Calculated properties

With r²SCAN+SOC, we obtain for tetragonal FeNi2InN [P4/mmm] an indium orbital moment m_orb for S ∥ a of -0.001 μ_B.
Calculations on Bi2IrO6 [P42/mnm] with r²SCAN yield a magnitude of the Ir quadrupole coupling constant of 344 MHz and a highest ν_NQR(Ir) of 172 MHz.
With r²SCAN+SOC, we obtain for Zr4Fe2In5 [P2/m] an orbital moment μ_L of Fe for spins parallel to [1 0 −0.31] of 0.045 μ_B.
With r²SCAN, we obtain for hexagonal Nb4AuC2O [P-6m2] a zz component of the Au electric-field-gradient tensor in its principal axis system of -33.8 ×10²¹ V/m², an electric field gradient asymmetry η at the gold nucleus of 0.00, a magnitude of the Au quadrupole coupling constant of 448 MHz and a highest ν_NQR(Au) of 224 MHz.
With r²SCAN with HSE06 band edges, we obtain for the Ti_i defect in rutile TiO2 [P42/mnm] (remark: further charges may be stable) a free-to-bound emission peak (radiative hole capture, initial q = +3) of 2.25 eV.
Calculations on CaCo12B6 [R-3m] with r²SCAN+SOC yield a MCA constant of 0.057 MJ/m³, a magnetocrystalline anisotropy energy of 0.0055 meV per magnetic atom, a μ₀H_a of 0.22 T, a magnetic hardness parameter of 0.41 and an upper bound on (BH)_max of 76 kJ/m³.
Calculations on tetragonal VCo4Ga5 [P4/mmm] with r²SCAN+SOC yield a MCA constant of 0.24 MJ/m³ and a magnetocrystalline anisotropy energy of 0.037 meV per magnetic atom.
Calculations on monoclinic Sr3AuSn3 [C2/m] with r²SCAN yield a zz component of the Au electric-field-gradient tensor in its principal axis system of 20.7 ×10²¹ V/m², an electric field gradient asymmetry η at the gold nucleus of 0.19, a magnitude of the Au quadrupole coupling constant of 274 MHz and a highest ν_NQR(Au) of 138 MHz.